[r2SCAN+rVV10] VAgSrTe3 (space group P21/m, No. 11): density of states at the Fermi level with spin-orbit coupling = 0.57 per eV per atom
[r2SCAN+rVV10] zircosulfate (Zr(SO4)2·4H2O): energy above the convex hull = 0.0 meV per atom, cohesive energy = 4.42 eV/atom, ρ = 2.89 g/cm³; vs experimental value: density = 2.8 g/cm³ (298 K)
[r2SCAN with spin–orbit coupling] Cd3Cu2Cl8 (space group C2/m, No. 12): energy separation of the spin-split valence bands = 0.00 meV, k-linear spin-splitting coefficient of the valence band = 0.00 eV Å, conduction-band spin splitting = 0.00 meV, conduction-band spin-splitting coefficient α = 0.00 eV Å
[r²SCAN] Ca8MgAu2 (space group C2/m): T_lum (film thickness 10 nm) = 52 %, bandwidth of hyperbolic dispersion = 0.00 eV, average interband dielectric loss factor ε″ over the 800–2500 nm band = 38
[HSE] GdRb2F6 (space group P-62m, No. 189): calculated energy gap for one spin direction = 9.60 eV
[r²SCAN] ZrMgSc2 (space group R3m, No. 160): formation energy from the elements = 0.04 eV/atom
[r²SCAN] Au2Y2Si3 (space group Cmcm, No. 63): shear elastic modulus = 56.5 GPa, tensile modulus = 146 GPa, Poisson's ratio ν = 0.29, ρ = 8.17 g/cm³, bulk modulus = 115 GPa, universal anisotropy index (5G_V/GR + KV/KR − 6) = 0.11
[r²SCAN] BiMgIn2O6 (space group R3): net magnetic moment μ = 0.00 μ_B/atom
[r²SCAN] Ga9Co4Sc11 (space group Cmmm, No. 65): cell volume per atom = 17.3 Å^3/atom
[r²SCAN] Li2CuAsO7C (space group P21/m, No. 11): As NQCC (absolute value) = 36.3 MHz, highest ν_NQR(As) = 18.2 MHz
[r²SCAN] VKTeO6 (space group P-31c, No. 163): Vzz(K) = -1.70 ×10²¹ V/m², EFG asymmetry parameter η at the K site = 0.00, K NQCC (absolute value) = 2.47 MHz, highest ν_NQR(K) = 1.24 MHz, Vzz(V) = 0.197 ×10²¹ V/m², EFG asymmetry parameter η at the V site = 0.00
[r2SCAN with spin–orbit coupling] SrCaCe2As4 (space group P2/m): energy separation of the spin-split valence bands = 0.00 meV, k-linear spin-splitting coefficient of the valence band = 0.00 eV Å, conduction-band spin splitting = 0.00 meV, conduction-band spin-splitting coefficient α = 0.00 eV Å